According to rev-vdW-DF2, NH3 on Si-terminated CoSi2(111) (remark: this method missed its lab check on binding energies) has a harmonic ΔG_ads at 200 °C, 10 Pa of 0.28 eV, a harmonic ΔG_ads at 300 °C, 10 Pa of 0.50 eV and a harmonic ΔG_ads at 400 °C, 10 Pa of 0.71 eV.

At the HSE06-D3(BJ)//r2SCAN+rVV10 with a ωB97M-V cluster correction level, the reaction Cl* + H* → HCl(g) (recombinative desorption) at the two atoms of the upper terrace's last dimer (Si-Cl and Si-H) on stepped Si(001)-(2×1) with rebonded SB steps, H-terminated except at the reaction site (4.73 nm² supercell) (remark: not checked against measurements; a bare dimer is flat rather than buckled in some state) shows a ΔE_rxn (adsorbed products, before desorption) of 2.83 eV.

At the ωB97M-V/C-PCM//B3LYP-D4 level, the aqueous-phase peracetic acid oxidation of the Ge-Si bond in a Ge(SiH3)(OH)2-SiH3 cluster representing SiGe (3 additional explicit waters, etchant concentration 1 mol L⁻¹, via a stepwise oxidation mechanism, not the lowest route located) (remark: this method missed its lab check; ωB97M-V's barriers for Ge and SiGe are far above those from measured etch rates) shows a Δ‡G at 25 °C (greatest increase from the reactants or any preceding local minimum) of 79.2 kJ mol⁻¹.

At the r2SCAN-D4//PBE0-D3(BJ) level, the gas-phase reaction AlMe2(iBu) → AlHMe2 + Me2C=CH2 (remark: the same calculation in ωB97M-V missed its lab check; the saddle lies below the separated products) shows a Δ‡H at 298 K (one step) of 85.7 kJ mol⁻¹.

At the r2SCAN+rVV10//rev-vdW-DF2 level, CH2CHC(O)CHCHC* → CH2CHC(O)CHCC* + H* on Rh(211) (remark: not checked against measurements; the slab's lower magnetic state isn't used) shows a reaction energy for separately adsorbed reactants and products of -0.03 eV.

At the r2SCAN+rVV10 level, the reaction MoCl5 → MoCl4* + Cl* at a full inhibitor layer of trimethoxy(propyl)silane (bound by Si(nPr)(OMe)3 → SiC6H15O3* + ½ H2; 1.9 per nm²), less one molecule per cell, on bare Ru(0001) (1.57 nm² cell) shows a Mo–Cl distance between the reacting atoms in the transition state of 3.00 Å and a Cl–Ru distance between the reacting atoms in the transition state of 2.42 Å.

According to binary-encounter-Bethe (BEB) theory on Hartree-Fock orbitals with an ωB97M-V threshold, gaseous GeH2Cl (name: chlorogermyl radical) (remark: not checked against measurements) has a total ionization cross section at an incident electron energy of 70 eV of 7.47 Å², a total ionization cross section at an incident electron energy of 100 eV of 6.98 Å², a total ionization cross section at an incident electron energy of 200 eV of 5.21 Å², a total ionization cross section at an incident electron energy of 500 eV of 2.91 Å² and a total ionization cross section at an incident electron energy of 1000 eV of 1.72 Å².

At the PBEsol + transition-state theory with r2SCAN vibrations level, ZrAl (space group Cmcm) (0.2 at.% excess Zr) (remark: the same calculation in r2SCAN missed its lab check on diffusion in compounds; a lower path may exist) shows an Arrhenius activation energy of the c-axis mass-transport diffusion coefficient of complete formula units (not a tracer coefficient) at 300 °C of 2.55 eV, a lg(D∥c/(cm²/s)) for net, non-tracer transport of complete formula units, T = 100 °C of -37.6, a lg(D∥c/(cm²/s)) for net, non-tracer transport of complete formula units, T = 300 °C of -25.6 and a lg(D∥c/(cm²/s)) for net, non-tracer transport of complete formula units, T = 400 °C of -22.3.